ordered GaSe₀.₅S₀.₅, 2D form / DFT (PBE) (remark: doubtful) / electron affinity: 3.93 eV
wurtzite MgTe [P63mc], (10-10) surface, 7.9 Å film / r2SCAN meta-GGA / electron affinity: 3.06 eV
ordered Sn₀.₅Si₀.₅O₂ [No. 113], (100) face, 6.8 Å film / PBE0@PBE / electron affinity: 4.69 eV
ordered Sn₀.₇₅Ge₀.₂₅C, 2D form / PBE+D3(BJ) / electron affinity: 3.45 eV
SnZnSi₂O₆ [No. 15], (001) face, 5.1 Å film / r2SCAN meta-GGA / electron affinity: 2.57 eV
greenockite (cadmium monosulfide), (112̄0) face, 4.1 Å film / DFT (PBE) / electron affinity: 3.76 eV; vs measured: CdS (P63mc): electron affinity = 4.5 eV (n-type)
PdPt₂SeS₅, 2D form / DFT (PBE) (remark: doubtful) / electron affinity: 4.85 eV
ordered PbS₀.₅Se₀.₅ [No. 156], (112̄0) face, 5.0 Å film / DFT (PBE) / electron affinity: 2.76 eV
diantimony triselenide [No. 62], 2D form, 2 layers / rev-vdW-DF2 / electron affinity: 4.45 eV; vs measured: Sb2Se3 (Pnma): electron affinity = 4.15 eV
rhombohedral Bi2Se3 [R-3m], sheet, 1 layer / HSE06@PBE / electron affinity: 4.82 eV
ordered In₀.₅Ga₀.₅S [No. 186], 2D form, 1 layer / PBE+D3 (remark: doubtful) / electron affinity: 4.51 eV
ordered InSe₀.₅S₀.₅ [No. 8], 2D form, 2 layers / PBE+D3(BJ) / electron affinity: 4.64 eV